First-principles data

crystal & space group & case & functional & remark & result \\
\hline
Zr$_{5}$Pt$_{1.5}$Sb$_{1.5}$ & P6$_{3}$/mcm & random mixed crystal & r2SCAN & - & ΔH$_{mix}$ 13.5 meV atom⁻¹; interaction parameter of mixing Ω$_{mix}$ 0.144 eV per shared site; spin magnetisation per atom 0.00 μB/atom; density 9.08 g/cm³; relative volume deviation from Vegard's law 0.4 % \\
V1.75Ru0.25O5 & Pmmn & random alloy & r2SCAN+rVV10 & - & ΔH$_{mix}$ 21.5 meV atom⁻¹; interaction parameter of mixing Ω$_{mix}$ 0.688 eV per shared site; spin magnetisation per atom 0.00 μB/atom; density 3.74 g/cm³; relative volume deviation from Vegard's law -0.3 % \\
Nb0.25Cr0.75 & Im-3m & random alloy & r2SCAN & - & ΔH$_{mix}$ 163.3 meV atom⁻¹; interaction parameter of mixing Ω$_{mix}$ 0.871 eV per shared site; density 7.18 g/cm³; relative volume deviation from Vegard's law 1.7 % \\
Al$_{0.923}$B$_{0.077}$P & F$\bar{4}$3m & random mixed crystal & r2SCAN & - & ΔH$_{mix}$ 51.7 meV atom⁻¹; interaction parameter of mixing Ω$_{mix}$ 1.457 eV per shared site; density 2.38 g/cm³; relative volume deviation from Vegard's law 0.1 % \\
Ba(Mg$_{0.25}$Ag$_{0.75}$)$_{2}$Ge$_{2}$ & I4/mmm & random mixed crystal & r2SCAN & - & ΔH$_{mix}$ -3.1 meV atom⁻¹; interaction parameter of mixing Ω$_{mix}$ -0.041 eV per shared site; spin magnetisation per atom 0.00 μB/atom; density 6.49 g/cm³; relative volume deviation from Vegard's law -0.3 % \\
V$_{0.375}$Ge$_{0.625}$O$_{2}$ & P4$_{2}$/mnm & random mixed crystal & r2SCAN+U & - & ΔH$_{mix}$ -4.5 meV atom⁻¹; interaction parameter of mixing Ω$_{mix}$ -0.058 eV per shared site; spin magnetisation per atom 0.12 μB/atom; density 5.62 g/cm³; relative volume deviation from Vegard's law -0.2 % \\
Zn0.938Pt0.062O & P63mc & random alloy & r2SCAN & The cell didn't keep the structure that is given, since its atoms moved up to 1.2 Å from their sites, so its values are those of a distorted form & ΔH$_{mix}$ 20.5 meV atom⁻¹; interaction parameter of mixing Ω$_{mix}$ 0.699 eV per shared site; density 6.26 g/cm³; relative volume deviation from Vegard's law -0.1 % \\
Sb$_{0.75}$Bi$_{0.25}$ & R$\bar{3}$m & random mixed crystal & r2SCAN+rVV10 & - & ΔH$_{mix}$ 4.3 meV atom⁻¹; interaction parameter of mixing Ω$_{mix}$ 0.023 eV per shared site; density 7.44 g/cm³; relative volume deviation from Vegard's law 0.7 % \\
MgVCrO$_{4}$ & I4$_{1}$/a & random mixed crystal & r2SCAN+U & - & ΔH$_{mix}$ 5.3 meV atom⁻¹; interaction parameter of mixing Ω$_{mix}$ 0.075 eV per shared site; spin magnetisation per atom 0.00 μB/atom; density 4.30 g/cm³; relative volume deviation from Vegard's law 0.1 % \\
Cu2HgGe0.467Sn0.533S4 & I-42m & random alloy & r2SCAN & - & ΔH$_{mix}$ 2.8 meV atom⁻¹; interaction parameter of mixing Ω$_{mix}$ 0.089 eV per shared site; density 5.56 g/cm³; relative volume deviation from Vegard's law 0.0 % \\
Cr$_{2.25}$Nb$_{0.75}$B$_{4}$ & Immm & random mixed crystal & r2SCAN & - & ΔH$_{mix}$ 58.2 meV atom⁻¹; interaction parameter of mixing Ω$_{mix}$ 0.724 eV per shared site; density 6.18 g/cm³; relative volume deviation from Vegard's law 1.1 % \\
GdTi0.875Al0.125O3 & Pnma & random alloy & r2SCAN+U & - & ΔH$_{mix}$ 7.2 meV atom⁻¹; interaction parameter of mixing Ω$_{mix}$ 0.330 eV per shared site; spin magnetisation per atom 1.22 μB/atom; density 7.11 g/cm³; relative volume deviation from Vegard's law 0.3 % \\
In0.875Mo0.125P & F-43m & random alloy & r2SCAN+rVV10 & - & ΔH$_{mix}$ 57.0 meV atom⁻¹; interaction parameter of mixing Ω$_{mix}$ 1.043 eV per shared site; spin magnetisation per atom 0.00 μB/atom; density 4.79 g/cm³; relative volume deviation from Vegard's law 0.5 % \\
AlGaN (Al fraction 0.633) & P6$_{3}$mc & random mixed crystal & r2SCAN & - & ΔH$_{mix}$ 4.1 meV atom⁻¹; interaction parameter of mixing Ω$_{mix}$ 0.035 eV per shared site; density 4.37 g/cm³; relative volume deviation from Vegard's law 0.1 % \\
Cu$_{3}$AsS$_{3}$Se & I$\bar{4}$2m & random mixed crystal & r2SCAN & - & ΔH$_{mix}$ 5.4 meV atom⁻¹; interaction parameter of mixing Ω$_{mix}$ 0.058 eV per shared site; density 4.84 g/cm³; relative volume deviation from Vegard's law 0.0 % \\
Cd$_{0.733}$Mg$_{0.267}$CN$_{2}$ & R$\bar{3}$m & random mixed crystal & r2SCAN & - & ΔH$_{mix}$ 5.8 meV atom⁻¹; interaction parameter of mixing Ω$_{mix}$ 0.118 eV per shared site; density 4.26 g/cm³; relative volume deviation from Vegard's law 0.1 % \\
ZnSn$_{0.75}$Ge$_{0.25}$As$_{2}$ & I$\bar{4}$2d & random mixed crystal & r2SCAN+rVV10 & - & ΔH$_{mix}$ 5.1 meV atom⁻¹; interaction parameter of mixing Ω$_{mix}$ 0.109 eV per shared site; density 5.51 g/cm³; relative volume deviation from Vegard's law 0.1 % \\
B$_{0.875}$Al$_{0.125}$N & P6$_{3}$/mmc & random mixed crystal & r2SCAN+rVV10 & The cell didn't keep the structure that is given, since its atoms moved up to 1.1 Å from their sites, so its values are those of a distorted form & ΔH$_{mix}$ 128.9 meV atom⁻¹; interaction parameter of mixing Ω$_{mix}$ 2.357 eV per shared site; density 2.39 g/cm³; relative volume deviation from Vegard's law 2.2 % \\
Cu$_{2}$Zn$_{0.5}$Mg$_{0.5}$SiS$_{4}$ & Pmn2$_{1}$ & random mixed crystal & r2SCAN & - & ΔH$_{mix}$ 1.4 meV atom⁻¹; interaction parameter of mixing Ω$_{mix}$ 0.046 eV per shared site; density 3.73 g/cm³; relative volume deviation from Vegard's law 0.0 % \\
As$_{2}$Te$_{2.222}$Se$_{0.778}$ & C2/m & random mixed crystal & r2SCAN+rVV10 & - & ΔH$_{mix}$ 7.0 meV atom⁻¹; interaction parameter of mixing Ω$_{mix}$ 0.061 eV per shared site; density 5.83 g/cm³; relative volume deviation from Vegard's law 1.0 % \\
Ge$_{0.933}$Cr$_{0.067}$Te & R3m & random mixed crystal & r2SCAN+rVV10 & - & ΔH$_{mix}$ 15.6 meV atom⁻¹; interaction parameter of mixing Ω$_{mix}$ 0.501 eV per shared site; spin magnetisation per atom 0.13 μB/atom; density 6.20 g/cm³; relative volume deviation from Vegard's law -0.9 % \\
ZnIn$_{2}$Se$_{3}$Te & I$\bar{4}$ & random mixed crystal & r2SCAN+rVV10 & - & ΔH$_{mix}$ 11.4 meV atom⁻¹; interaction parameter of mixing Ω$_{mix}$ 0.106 eV per shared site; density 5.50 g/cm³; relative volume deviation from Vegard's law 0.4 % \\
CaLu1.25Al0.75O4 & Pnma & random alloy & r2SCAN & - & ΔH$_{mix}$ 69.3 meV atom⁻¹; interaction parameter of mixing Ω$_{mix}$ 1.034 eV per shared site; density 6.87 g/cm³; relative volume deviation from Vegard's law 1.8 % \\
Sr$_{3}$VPO$_{8}$ & R$\bar{3}$m & random mixed crystal & r2SCAN & - & ΔH$_{mix}$ 2.6 meV atom⁻¹; interaction parameter of mixing Ω$_{mix}$ 0.066 eV per shared site; density 4.50 g/cm³; relative volume deviation from Vegard's law 0.0 % \\